Simulation summary

Formula; Space group; Theory; EST(h⁺) [eV]; Depth of the in-gap state of the self-trapped hole [eV]
Te20O41; P1, #1; r2SCAN; 1.27; 2.56
Rb31Ga(BF4)2Br24Cl6; R3m, #160; r²SCAN+rVV10; 1.76; 3.27
aluminum iodate; P63, #173; r2SCAN; 0.65; 2.05
Li2GaBS4; I-4, #82; r2SCAN; 0.11; 0.93